Simulation summary

Calculations on the reaction RuO4 → RuO3* + O* (opening one of the surface's Si-O bonds) on dried amorphous SiO₂ surface exposing strained Si sites (free OH density 1.4 nm⁻²) (surface cell area 1.45 nm², p = 10 Pa) with transition-state theory on r2SCAN+rVV10 (remark: this method missed its lab check on sticking probabilities; a higher saddle may lie on the way; an unconfirmed saddle; one patch of a glass that a learned potential made; the product can fall back, so it assumes a further step that takes 1 s; the slab has a lower form; with estimated vibrations) yield a log10 of the net rate per site in s⁻¹, ignoring competing reactions (150 °C) of -4.6, a log10 of the net rate per site in s⁻¹, ignoring competing reactions (250 °C) of -6.2, a log10 of the net rate per site in s⁻¹, ignoring competing reactions (350 °C) of -7.3 and a log10 of the net rate per site in s⁻¹, ignoring competing reactions (450 °C) of -8.1.
With ωB97M-V//ωB97X-D3(BJ), we obtain for gaseous LaH(OH) (name: hydrido(hydroxo)lanthanum) (remark: not checked against measurements) an adiabatic electron affinity of 0.65 eV.
Calculations on an In atom (bonded to 5 O; to 6 O without the defect; 2.22 Å from the defect) at an O vacancy (charge +2; the missing O was bonded to 2 In and 1 Zn; nearest metals In at 2.2 Å, In at 2.4 Å, Zn at 2.6 Å, Zn at 3.7 Å and Zn at 3.7 Å) in low-density a-InGaZnO₄ model with ρ = 5.53 g·cm⁻³ with r²SCAN (remark: such values missed their lab check, which had only other elements; a learned potential made the glass) yield a quadrupole coupling C_Q of ¹¹⁵In of -269 MHz and a field-gradient asymmetry η of 0.59.
With harmonic transition-state theory on RPBE//rev-vdW-DF2, we obtain for the reaction cyclo[CCH(O)CH2CH2CCHCH2CH2]* + O* → cyclo[CCH(O)CH2CH2CCHCH2CH]* + OH* on Rh(211) a log10 of the forward rate constant in s⁻¹ (200 °C, per site at unit coverages) of -1.7, a log10 of the forward rate constant in s⁻¹ (300 °C, per site at unit coverages) of 0.9, a log10 of the forward rate constant in s⁻¹ (400 °C, per site at unit coverages) of 2.8 and a log10 of the backward rate constant in s⁻¹ (300 °C, per site at unit coverages) of -4.7.
With r2SCAN ΔSCF on r2SCAN+rVV10 geometries, we obtain for a Si atom (in C6H15O3Si; bonded to 3 O, and to 2 O of the surface) of the adsorbed product of the step O-H* + Si(OEt)4 → O-Si(OEt)3* + EtOH on hydroxylated monoclinic HfO2(-111), with 2.3 terminal OH and 2.3 bridging OH per nm² (coverage 0.76 per nm²) (remark: its lab check passed, but had no case like this; the product may have lower forms) a core-level Si 2p3/2 binding energy (from the vacuum level of the adsorbate-free surface, calibrated to one measured line) of 107.16 eV.
With ωB97X-D3(BJ), we obtain for the transition state of the gas-phase reaction Si(CH3)3(N(CH3)2) + SiH(OSiH3)3 → Si(CH3)3(Si(OSiH3)3) + HN(CH3)2 (singlet path; second reactant: a molecular model of a hydride; surface modeled: silica) a Si-N distance (breaking bond) of 1.91 Å, a Si-N Mayer bond order (breaking bond) of 0.69, a H-Si distance (breaking bond) of 2.38 Å, a H-Si Mayer bond order (breaking bond) of 0.18, a Si-Si distance (forming bond) of 3.02 Å and a Si-Si Mayer bond order (forming bond) of 0.36.
Calculations on gaseous WBr6 (name: tungsten hexabromide) with ωB97M-V without VV10//ωB97X-D3(BJ) (remark: not checked against measurements) yield a mean static electronic polarizability of 29.4 Å³.
Calculations on the reaction Mo(PhEt)2 → C16H19Mo* + H* (by C-H scission; Mo(PhEt)2 = bis(ethylbenzene)molybdenum) at a full inhibitor layer of ethanol (bound by EtOH → C2H5O* + ½ H2; 6.7 per nm²), less one molecule per cell, on bare W(110) (1.48 nm² cell) with r2SCAN+rVV10 (remark: not checked against measurements; an unconfirmed saddle; the inhibitors move aside, over an unknown barrier; the reference layer relaxed to a lower form) yield a transition-state energy (relative to the separated reactants) of 0.92 eV, an activation barrier (from the adsorbed state) of 1.44 eV and a shift of the transition-state energy by the inhibitor (inhibited less uninhibited surface, each at its best site) of 4.83 eV.
Calculations on the gas-phase reaction OsCp2 + NH3 → OsCp(NH2) + CpH with PBE0-D3(BJ) yield a magnitude of the transition state's imaginary frequency of 1093 cm-1, a N-H distance in the transition state (breaking bond) of 1.430 Å, a Os-C distance in the transition state (breaking bond) of 2.966 Å, a C-H distance in the transition state (forming bond) of 1.282 Å and a Os-N distance in the transition state (forming bond) of 2.058 Å.
With PBEsol ΔSCF on r2SCAN+rVV10 geometries, we obtain for an Al atom (bonded to 3 C, and to 2 Ru and Al of the surface) of intact adsorbed AlEt3 on pristine RuAl(110) (coverage = 1.00/nm2) (remark: its lab check passed, but had no case like this) a core-level Al 2p3/2 binding-energy shift (relative to the substrate's own line) of 0.59 eV.
Calculations on an O atom (bonded to 1 In and 2 Zn; 3.69 Å from the defect) at interstitial H (charge -1; as a hydroxyl; nearest metals Zn at 2.6 Å, In at 2.6 Å, In at 2.7 Å, Ga at 2.8 Å and Ga at 3.1 Å) in a-InGaZnO (In:Ga:Zn = 4:2:3) with r²SCAN (remark: such values missed their lab check; a learned potential made the glass; it may ionize in a larger cell; metals trap two of the electrons, and in HSE06 such forms are almost never as stable as charge +1) yield a quadrupole coupling C_Q of ¹⁷O of 5.61 MHz and a field-gradient asymmetry η of 0.53.
Calculations on aluminum-doped 4H-SiC (P6_3mc) containing 3.0×10²¹ cm⁻³ of substitutional Al_C (6.25% of that sublattice) (periodic array of neutral dopants, site beside 4 Si (hexagonal), at the undoped r2SCAN lattice, site symmetry 3m) with r²SCAN (remark: not checked against measurements; another form is close in energy, and other methods may prefer it) yield a lattice strain along c if the cell were freed of 2.746 %, a lattice strain perpendicular to c if the cell were freed of 1.438 %, a linear lattice strain per dopant density of 6.20 Å³ and a calculated change in the band gap from the dopants' lattice strain alone of -0.063 eV.
With HSE06 ΔSCF on r2SCAN geometries, we obtain for a metal with a share of the trapped electrons at an O vacancy holding one H (charge -1; with two electrons trapped on metals) in amorphous In-Zn-O with In:Zn = 1:3 (remark: not checked against measurements; a learned potential made the glass; most sites may ionize in a larger cell; some sites include a lasting rearrangement of the glass; most sites are probably less stable than at charge +1) a scatter (1σ) of the core-level In 3d binding-energy shift (over 5 sites where that is In) of 0.27 eV and a scatter (1σ) of the core-level Zn 2p binding-energy shift (over 10 sites where that is Zn) of 0.33 eV.
With RPBE//rev-vdW-DF2, we obtain for N₂H₄* + Br* → NH₂NH* + HBr* on the N-terminated ε-TaN(101̄1) surface an activation barrier from the separately adsorbed reactants of 1.82 eV.
With r2SCAN + a Boltzmann size-effect model, we obtain for MgPd₅P [P4/mmm] (orientation-averaged, single crystal, diffuse surface scattering (p = 0)) (remark: not checked against measurements; its bulk resistivity comes from a calculation that missed its lab check) a square-wire resistivity at 295 K (5 nm wide) of 51.2 μΩ cm, a square-wire resistivity at 295 K (10 nm wide) of 31.2 μΩ cm, a square-wire resistivity at 295 K (20 nm wide) of 21.0 μΩ cm and a square-wire resistivity at 295 K (50 nm wide) of 14.9 μΩ cm.
Calculations on the reaction N-H* + Si2Cl6 → N-SiCl3* + SiHCl3 on non-crystalline Si₃N₄ with 4.3 surface NH₂ and 4.3 surface NH per square nanometer (in-plane cell area 1.16 nm²) with optB88-vdW//r2SCAN+rVV10 (remark: r2SCAN+rVV10 missed its lab check on barriers; a higher saddle may lie on the way; its edge-sharing tetrahedra may be unusually reactive; one patch of a glass that a learned potential made; the slab has a lower form) yield a transition-state energy (relative to the separated reactants) of -0.62 eV.
Calculations on CNH2 adsorbed on Al-terminated Al3Ti(110) with rev-vdW-DF2 yield a net Bader charge on the adsorbate of -1.99 e, a work function change on adsorption (one adsorbate per 1.4 nm²) of -0.38 eV and a highest harmonic wavenumber of the adsorbate of 3341 cm-1.
With scalar-relativistic ωB97M-V, we obtain for an isolated neutral Al–Ar atom pair (lowest electronic state found, relative to the separated-atom limit) (remark: not checked against measurements) an interaction energy (0.9 Å apart) of 107.0 eV, an interaction energy (1 Å apart) of 75.53 eV, an interaction energy (1.1 Å apart) of 52.33 eV, an interaction energy (1.2 Å apart) of 35.62 eV, an interaction energy (1.3 Å apart) of 24.08 eV and an interaction energy (1.4 Å apart) of 16.32 eV.
Calculations on fluorite-type CoSi₂ [Fm3̄m] with RPBE + Boltzmann transport with electron-phonon scattering (remark: the same calculation in r2SCAN missed its lab check on Hall coefficients for a constant mean free path) yield an ordinary weak-field Hall coefficient at 295 K (negative if electron-like) of 2.24 ×10⁻¹⁰ m³/C and a phonon-limited Hall mobility at 295 K of 21 cm²/(V s).
With r2SCAN+rVV10, we obtain for a short-circuited capacitor of tetragonal P4mm BaTiO₃(001) with O-terminated RuO₂(110) electrodes (11 cation planes thick, ending in BaO, rutile RuO2 strained to fit the film, single domain) (remark: not checked against measurements) a lower principal strain of the electrode to fit the film (positive if tensile) of -0.9 % and a higher principal strain of the electrode to fit the film (positive if tensile) of 0.7 %.
Calculations on the reaction dmbd* → CH3C(CH2)C(CH2)CH2* + H* on Ru(10-15) (dmbd: 2,3-dimethylbutadiene) with harmonic transition-state theory on r2SCAN+rVV10//rev-vdW-DF2 (remark: the same calculation in rev-vdW-DF2 missed its lab check on barriers) yield a log10 of the forward rate constant in s⁻¹ (200 °C) of 8.2, a log10 of the forward rate constant in s⁻¹ (300 °C) of 8.9, a log10 of the forward rate constant in s⁻¹ (400 °C) of 9.5, a log10 of the backward rate constant in s⁻¹ (300 °C, per site at unit coverages) of 5.6 and a log10 of the reaction probability per collision from the gas (300 °C) of 0.0.
Calculations on a free-standing 0.84 nm thick (001) film of NiSi [Pnma] (12 atomic layers thick, terminated on each side by Si 0.59 Å above the next Ni plane before relaxation, ordered top-side N adsorption at 5.9×10¹⁴ atoms/cm², [100] transport at 300 K) with RPBE on rescaled r2SCAN geometries (remark: not checked against measurements) yield a ballistic conductance per width of 4.51 G₀/nm, a ballistic conductance per cross-sectional area of 0.411 ×10¹⁵ S/m², a ratio to the bulk's ballistic conductance per area of 0.645 and a ratio to the bulk's conductivity (at the same constant relaxation time) of 0.280.
With HSE06-D3(BJ)//r2SCAN+rVV10, we obtain for the reaction N (adatom) + Si (top layer) → N (top layer) + Si (adatom) (an adatom's exchange into the top layer) on clean Si(001)-2×1, strained by −3.0% in its plane (2.22 nm² cell) (remark: not checked against measurements) an activation barrier of 1.05 eV and a reverse barrier of 0.93 eV.
Calculations on thermal ALD of CuAl2 on Al-terminated θ-CuAl2(001) from [Cu(Me-amd)]2, then Al(C2H5)3 (doses: 10 Pa for 2 s then 100 Pa for 10 s, with 5 s purges, Me-amd: N,N'-dimethylacetamidinate) with a mean-field microkinetic model on RPBE//rev-vdW-DF2 (worse than guessing on published processes) (remark: this model missed its lab check; growth from the precursor alone may be false; the precursor already loosens a ligand as it lands; the model has no sink for the precursor's carbon, so any that stays limits growth; saturation is unsure, as dense layers rebuild the surface; no growth of CuAl2, with solid AlN favoured; that may be false, as this functional puts deposition too far uphill; not yet steady) yield a net Al growth per cycle (100 °C) of 0.00 atoms/nm² and a net Cu growth per cycle (100 °C) of 0.00 atoms/nm².
Calculations on Ru on Co's site at the prismatic ⟨a⟩ edge dislocation in Co [P6₃/mmc] (dislocation with 1/3⟨11-20⟩ Burgers vector on the (11̄00) slip plane, line sense along [0001], supercell length 8.2 Å per defect along the line) with RPBE yield a distance from Ru to its nearest atom (at the core) of 2.5 Å, a Löwdin charge of Ru (at the core) of -0.20 e, a Hirshfeld moment of Ru (at the core) of 1.05 μB, a distance of its best site from the core's centre of 1.4 Å and an excess Voronoi volume of its best site in the clean core of 18.3 %.
With r2SCAN on r2SCAN+rVV10 geometries, we obtain for a surface Cu atom (bonded to 9 Cu, and to Si of the adsorbate; level with the adsorbate-free surface's top heavy atom; one of 2 alike) beside intact adsorbed SiH3 on uncovered (111) face of copper (coverage = 1.14/nm2) a Bader charge of Cu (ground state) of -0.04 e, a Bader charge of Cu (with the core hole, counting its charge) of 0.47 e and a range of the initial-state Cu 2p3/2 shifts over the like atoms (highest less lowest) of 0.05 eV.
With HISS, we obtain for a near-interface V_N in a pseudomorphic Al₀.₅Ga₀.₅N/GaN(0001) heterostructure (d = 1.0 Å into Al₀.₅Ga₀.₅N from interface 1, (0001) Ga-face of GaN abutting Al₀.₅Ga₀.₅N, NN: 1 Al + 3 Ga) (remark: one site in one model; a metastable level in HSE06; the same calculation in HSE06 missed its lab check) a transition level above valence band of GaN (+3/+2) of 0.93 eV and a transition level above valence band of GaN (+2/+1) of 0.89 eV.
With r2SCAN+rVV10, we obtain for the reaction O-H* + WF6 → O-WF5* + HF at a full inhibitor layer of acetic acid (bound by AcOH + OH* → C2H3O2* + H2O; 5.4 per nm²) on a-Al₂O₃ with a surface OH coverage of 7.2 per nm² (in-plane cell area 1.11 nm²) (remark: not checked against measurements; one patch of a glass that a learned potential made; the reference layer relaxed to a lower form; the slab has a lower form) a reaction energy (from the separated reactants to the separated products) of 1.20 eV.
Calculations on Pt₅TlP [P4/mmm] (crystal structure from r2SCAN) with HSE06 yield a product ρλ of resistivity and mean free path (constant mean free path, along a) of 36.0 ×10⁻¹⁶ Ω m², a product ρλ of resistivity and mean free path (constant mean free path, along c) of 22.8 ×10⁻¹⁶ Ω m² and a product ρλ of resistivity and mean free path (constant mean free path, from the conductivity's mean over directions) of 30.2 ×10⁻¹⁶ Ω m².
Calculations on the reaction CH2CH* → CH2* + CH* on Al/Ir-terminated IrAl(110) with RPBE//rev-vdW-DF2 yield an activation barrier from the adsorbed reactant of 1.51 eV.
Calculations on the bond scission of adsorbed CH₂CO that gives CH₂C* and O* on iridium (211) with harmonic transition-state theory on RPBE//rev-vdW-DF2 yield a log10 of the forward rate constant in s⁻¹ (200 °C) of 0.6, a log10 of the forward rate constant in s⁻¹ (300 °C) of 2.5, a log10 of the forward rate constant in s⁻¹ (400 °C) of 3.8, a log10 of the backward rate constant in s⁻¹ (300 °C, per site at unit coverages) of 0.5 and a log10 of the reaction probability per collision from the gas (300 °C) of -1.2.
Calculations on interstitial Fe next to interstitial H in diamond cubic Si [Fd-3m] (charge +2, spin 3/2, about Cs symmetry, nucleus: Si with 4 Si at 2.35 to 2.41 Å and 1 Fe at 2.77 Å, 2.77 Å from the atom with the most spin, mean of 2 alike) with HSE06 (remark: the isotropic part lacks core polarization) yield an isotropic ²⁹Si hyperfine coupling a of -5.29 MHz and an axial ²⁹Si hyperfine coupling b (A∥ = a + 2b) of -0.42 MHz.